DFT results

* CoGaNi6 (No. 187), double counting: fixed, bands: pbesol, kelvin: 600: PBEsol+DMFT at 600 K with a fixed double counting percentage of magnetic-ion-derived states at the poorer edge of the DMFT gap Eg, reported as 0 if Eg is zero or set by a wide band 0.00 %
* Mn23Ti6 (No. 225), double counting: fixed, bands: pbesol, kelvin: 600: PBEsol+DMFT at 600 K with a fixed double counting percentage of magnetic-ion-derived states at the poorer edge of the DMFT gap Eg, reported as 0 if Eg is zero or set by a wide band 0.00 %, DMFT average long-lived local moment per Mn atom 1.82 μB
* Fe2Rh3Si (No. 10): r2SCAN+DMFT at 600 K with a fixed double counting percentage of magnetic-ion-derived states at the poorer edge of the DMFT gap Eg, reported as 0 if Eg is zero or set by a wide band 0.00 %, DMFT average long-lived local moment per Fe atom 2.62 μB
* MgFeSb4O12 (Cmmm), double counting: following, bands: pbesol, kelvin: 600: PBEsol+DMFT at 600 K percentage of magnetic-ion-derived states at the poorer edge of the DMFT gap Eg, reported as 0 if Eg is zero or set by a wide band 4 %
* Al2FeNi (No. 225), double counting: fixed, kelvin: 600: PBEsol+DMFT at 600 K with a fixed double counting percentage of magnetic-ion-derived states at the poorer edge of the DMFT gap Eg, reported as 0 if Eg is zero or set by a wide band 0.00 %
* CoPt3 (Pm-3m), double counting: fixed, bands: r2scan, kelvin: 600: r2SCAN+DMFT at 600 K with a fixed double counting percentage of magnetic-ion-derived states at the poorer edge of the DMFT gap Eg, reported as 0 if Eg is zero or set by a wide band 0.00 %
* CoPtSn2 (No. 164), double counting: fixed, bands: pbesol, kelvin: 600: PBEsol+DMFT at 600 K with a fixed double counting percentage of magnetic-ion-derived states at the poorer edge of the DMFT gap Eg, reported as 0 if Eg is zero or set by a wide band 0.00 %
* As4BaFe4La (No. 123), double counting: fixed, bands: r2scan, kelvin: 600: r2SCAN+DMFT at 600 K with a fixed double counting percentage of magnetic-ion-derived states at the poorer edge of the DMFT gap Eg, reported as 0 if Eg is zero or set by a wide band 0.00 %